Simulation summary

With r²SCAN+rVV10, we obtain for body-centered cubic potassium(110) on cubic titanium carbide (100) a separation work of 0.87 J/m2, a closest atomic contact across the interface of 2.90 Å and a contact potential Vc of -2.14 eV.

Calculations on orthorhombic molybdenum digermanide (001) on B3 aluminum antimonide (110) with r²SCAN+rVV10 (remark: this method failed a lab check: work of separation) yield a separation work of 2.12 J/m2.